Simulation summary

greenockite (cadmium sulphide), -1% [0001] uniaxial strain
functional: DFT (PBEsol)
lowest ω_opt(Γ) (< 0 if imaginary): 41.32 cm⁻¹
average lattice thermal conductivity at 300 K: 14.09 W/(m·K)
in-plane (⊥ c) lattice thermal conductivity at 300 K: 14.13 W/(m·K)
κL,c(300 K): 14.00 W/(m·K)
isotopically pure lattice thermal conductivity κ_pure at 300 K, averaged over x, y and z: 14.82 W/(m·K)
lab value: unstrained CdS (P63mc): thermal conductivity = 0.2 W/(cm K) (300 K); unstrained CdS (greenockite, P63mc): thermal conductivity = 14 W/(m K) (in the basal plane), thermal conductivity = 16 W/(m K) (along c)